DFT results

HSE06 + Boltzmann transport with a constant mean free path gives PdLi3 [Fm-3m] (r²SCAN geometry) (remark: not checked against measurements) a transverse orbital magnetoresistance Δρ/ρ (averaged over three axes, with field times mean free path at 100 T nm) of 1.5 %, a transverse orbital magnetoresistance Δρ/ρ (averaged over three axes, with field times mean free path at 1000 T nm) of 23 %, a longitudinal orbital magnetoresistance Δρ/ρ (averaged over three axes, with field times mean free path at 100 T nm) of 0.33 % and a longitudinal orbital magnetoresistance Δρ/ρ (averaged over three axes, with field times mean free path at 1000 T nm) of 4.6 %. DD-r²SCAN predicts that Br on O's site in monoclinic HfO2 [P21/c] (in its lowest form at each charge) (remark: not checked against measurements) has a transition level above valence band (+1/0) of 5.78 eV, a pressure coefficient of the transition level's height above the valence band (+1/0) of 21 meV/GPa and a pressure coefficient of the transition level's depth below the conduction band (+1/0) of -13 meV/GPa. ωB97M-V//ωB97X-D3(BJ) gives gaseous In(PH3) (name: (phosphine)indium) a ground-state spin multiplicity of 2. TASK predicts that Co2YB2 [I4/mmm] (remark: not checked against measurements) has a Fermi surface area summed over both spins of 21.4 Å⁻², a mean Fermi velocity of 5.81 ×10⁵ m/s and a density of states at the Fermi level of 0.278 states/(eV atom). rev-vdW-DF2//r²SCAN+rVV10 gives the reaction C5H7O2* + H* → Hacac at a full inhibitor layer of acetylacetone (enol) (bound by Hacac + OH* → C5H7O2* + H2O; 3.1 per nm²) on a-Ta2O5 with an OH site density of 4.7 sites/nm² (1.27 nm² surface unit cell) (remark: r2SCAN+rVV10 missed its lab check on layers' densities and losses; one patch of a glass that a learned potential made; other bonds change too; the slab has a lower form) a reaction energy (to the separated products) of 0.93 eV. transition-state theory on RPBE//r²SCAN+rVV10 predicts that the reaction SiH2Cl2(g) → SiHCl2* + H* (dissociative adsorption) at the two atoms of one dimer (bare Ge and bare Ge) on clean Si0.5Ge0.5(001)-(2×1) surface, pseudomorphically strained to Si (−2.0% strain) (surface cell area 2.36 nm²) (remark: r2SCAN+rVV10 missed its lab check on barriers; one random arrangement of the alloy) has a log10 of the rate of crossing the barrier in s⁻¹ (from the gas at 1 Torr, per free site, 400 °C) of -5.6, a log10 of the rate of crossing the barrier in s⁻¹ (from the gas at 1 Torr, per free site, 600 °C) of -3.9, a log10 of the rate of crossing the barrier in s⁻¹ (from the gas at 1 Torr, per free site, 800 °C) of -2.9 and a log10 of the rate of crossing the barrier in s⁻¹ (from the gas at 1 Torr, per free site, 1000 °C) of -2.1. DFT (LDA) predicts that TiO2:Si (rutile, 1 Si_Ti in 8 f.u.) ((101) film coherently strained to MoO2, space group P1, axes of the ideal rutile cell, single domain at 0 K and constant strain) (remark: the same calculation in r2SCAN+rVV10 missed its lab check; the cell is polar, so this may be a frozen ferroelectric's response; undoped rutile TiO2 comes out much too soft) has a lowest principal static permittivity of 53.0, a middle principal static permittivity of 80.7 and a highest principal static permittivity of 132. harmonic transition-state theory on r²SCAN+rVV10//rev-vdW-DF2 gives the dissociation of adsorbed SiH2Cl2 into adsorbed SiHCl2 and H on W(110) (remark: the same calculation in rev-vdW-DF2 missed its lab check on barriers; it probably has a faster way to split) a log10 of the forward rate constant in s⁻¹ (200 °C) of 12.9, a log10 of the forward rate constant in s⁻¹ (300 °C) of 12.9, a log10 of the forward rate constant in s⁻¹ (400 °C) of 13.0, a log10 of the backward rate constant in s⁻¹ (300 °C, per site at unit coverages) of 10.7 and a log10 of the reaction probability per collision from the gas (300 °C) of 0.0. DFT-r2SCAN predicts that Al at the Σ3 (112)[1-10] symmetric tilt grain boundary in bcc Mo (most stable site, one solute atom per 0.73 nm²) has a shortest Al-Mo distance from the solute of 2.70 Å, a Bader charge of the Al solute of 1.00 e and a Voronoi volume of the Al solute of 16.0 Å³. HSE06-D3(BJ)//r²SCAN+rVV10 with a ωB97M-V cluster correction predicts that the etch step Cl2(g) → Cl (held as an anion, near the surface but with no covalent bond to it) + Cl (on the site's own Si and its neighbour Si), with the surface's Si-Si (the named bond) parted (the first reaction of Cl2 near the Si-Si dimer bond of (*Ge)2(*SiCl)SiCl; Ge in place of two of the site's Si neighbours) on (2×1) Si(100) with Cl on every dimer atom, one each (surface unit cell of 1.18 nm²) (remark: not checked against measurements) has an adsorption energy before reaction (negative if bound) of -0.18 eV and a reaction energy (from the separated reactants to the product) of 0.10 eV. r²SCAN with HSE06 band edges predicts that interstitial Cl in Al7BN8 [Cm] (chemically ordered alloy) (remark: a lower state may be missing) has a lowest stable charge of -1 e. DFT-r2SCAN predicts that a Ga atom (bonded to 4 O; 3.45 Å from the defect) at an O vacancy (charge +2; the missing O was bonded to 3 Ga and 1 Zn; nearest metals Ga at 1.9 Å, Zn at 2.4 Å, Ga at 2.4 Å, Ga at 2.5 Å and Ga at 3.2 Å) in a-Ga-Zn-O (cation ratio Ga:Zn = 5:1) (remark: not checked against measurements; a learned potential made the glass; without the cell's charged background, about 0.2 eV higher per unit of positive charge; with the core hole its sign may differ) has an initial-state Ga 1s binding-energy shift (relative to its element's mean in the defect-free film) of 0.28 eV and an initial-state Ga 1s binding-energy shift (relative to the same atom without the defect) of 0.89 eV. r²SCAN-D4//ωB97X-D3(BJ) gives gaseous TaF5 (name: tantalum pentafluoride) (remark: not checked against measurements) a vertical ionization energy of 13.97 eV, an adiabatic ionization energy of 13.32 eV, a vertical electron affinity of 0.33 eV, an adiabatic electron affinity of 1.03 eV and an anion vertical detachment energy of 2.39 eV. DD-PBE0 on HSE06 geometries predicts that a W-on-In substitution neighboring a vacancy on the In sublattice in ZnGaInO4 [P2/m] (Ga and Zn ordered in rows, charge +1, spin 1/2, on the In site with 6 O at a mean 2.19 Å and the In site with 6 O at a mean 2.19 Å, about C1 symmetry, nucleus: Ga with 5 O at 1.87 to 2.16 Å, 4.78 Å from the atom with the most spin) has a quadrupole coupling eQVzz/h of ⁶⁹Ga of 7.81 MHz and a net spin on the atom (in its Voronoi cell) of 0.000 electrons. r²SCAN ΔSCF on HSE06 geometries gives an O atom (bonded to 2 Ge at 1.74 to 1.75 Å with an angle of 129°; 4.6 Å into the amorphous GeO2 from the interface) in a stack of GeO2 on (111)-oriented Ge (remark: atoms' shifts narrowly missed their lab check; one small model of the interface) a core-level O 1s binding-energy shift (relative to the mean line inside the amorphous GeO2) of -0.01 eV. DFT-r2SCAN gives a single Cl-for-O substitution in an amorphous oxide with cation composition In:Ga:Zn = 2:1:2 (O site coordinated by one Ga (1.94 Å), two Zn (1.98, 1.99 Å) and one In (2.22 Å) in the pristine host) (remark: a learned potential made the glass; not checked against measurements; one site in one model; in a larger cell the conduction band may take its electrons; includes a lasting rearrangement of the glass) a transition level below conduction band (+1/-1) of -1.00 eV. DFT-r2SCAN gives an O atom (bonded to 1 In, 1 Ga and 2 Zn; 3.14 Å from the defect) at interstitial H (charge -1; as H on metal; nearest metals Zn at 1.6 Å, Ga at 2.6 Å, Ga at 2.7 Å, Ga at 3.1 Å and Ga at 3.1 Å) in In-Ga-Zn oxide (amorphous, 2:3:1 metal atomic ratio) (remark: not checked against measurements; a learned potential made the glass; usually not the lowest form at this charge; without the cell's charged background, about 0.2 eV higher per unit of positive charge; with the core hole its sign may differ) an initial-state O 1s binding-energy shift (relative to its element's mean in the defect-free film) of -0.14 eV and an initial-state O 1s binding-energy shift (relative to the same atom without the defect) of 0.01 eV. optB88-vdW//rev-vdW-DF2 predicts that SiH2OC(CH3)(CHC(CH3)(O)) adsorbed on the Cu (111) facet (remark: the same calculation in rev-vdW-DF2 missed its lab check) has a formation energy (against CH4(g), H2O(g), SiH4(g) and H2(g)) of 3.88 eV. DFT-HSE06 predicts that a S-on-Si substitution in 4H-SiC (Si site with quasi-cubic stacking, spin magnetic moments of 0 μB in the 0 charge state and 1 μB in the -1 charge state, with the 0 state in a metastable atomic configuration) has a transition level above valence band (0/-1) of 2.88 eV and a transition level below conduction band (0/-1) of 0.26 eV. HSE06 on r²SCAN geometries predicts that a Zn atom (bonded to 4 O; 3.37 Å from the defect) at an O vacancy (charge 0; the missing O was bonded to 1 Ga and 2 Zn; nearest metals Ga at 1.5 Å, Zn at 1.7 Å, Zn at 1.7 Å, Zn at 3.4 Å and Zn at 3.4 Å) in In-Ga-Zn oxide (amorphous, 1:1:4 metal atomic ratio) (remark: such values missed their lab check; a learned potential made the glass) has a quadrupole coupling C_Q of ⁶⁷Zn of -19.7 MHz. ωB97X-D3(BJ) gives the exit-channel complex of the gas-phase ScCl3 + AlI3 → ScCl2I + AlClI2 ligand exchange (singlet state) a Al-Cl distance (bond that the reaction forms) of 2.26 Å and a Al-Cl Mayer bond order (bond that the reaction forms) of 0.68. r²SCAN+rVV10 gives the reaction [C4H6O2]H* + RuO4 → [C4H6O2]ORuO2(OH)* at a full inhibitor layer of butanoic acid (bound by nPrCOOH + OH* → C4H7O2* + H2O; 3.4 per nm²), less one molecule per cell, on a-SiO2 with an OH site density of 4.1 sites/nm² (1.45 nm² surface unit cell) (remark: one patch of a glass that a learned potential made; the slab has a lower form) a reacting H-O distance at the transition state of 1.12 Å, a reacting C-O distance at the transition state of 2.61 Å and a reacting C-H distance at the transition state of 1.48 Å. DFT-HSE06 predicts that Cd on Cu's site in Cu2O [Pn-3m] (remark: this method missed its lab check on levels) has a zero phonon line (hole capture at charge 0) of 1.28 eV, a relaxation energy (hole capture at charge 0) of 0.30 eV, a mean phonon energy (hole capture at charge 0) of 38 meV, a classical barrier to nonradiative capture (hole capture at charge 0) of 0.79 eV, an emission peak if radiative (hole capture at charge 0) of 0.98 eV and an emission width at 300 K (hole capture at charge 0) of 0.32 eV. ωB97M-V/SMD//B3LYP-D4 predicts that Si-Cl bond breaking in SiCl2(OH)-Cl (etch species: HF2⁻, solvent: water) (microsolvated by 3 extra waters, 1 mol/L etchant, associative route) (remark: this method missed its lab check) has a gas-phase electronic part of the Gibbs energy barrier at 25 °C of -99.1 kJ/mol, a continuum solvation part of the Gibbs energy barrier at 25 °C of 67.1 kJ/mol, a zero-point part of the Gibbs energy barrier at 25 °C of 8.9 kJ/mol, a thermal enthalpy part of the Gibbs energy barrier at 25 °C of 0.1 kJ/mol and an entropic (-TΔS) part of the Gibbs energy barrier at 25 °C of 53.5 kJ/mol.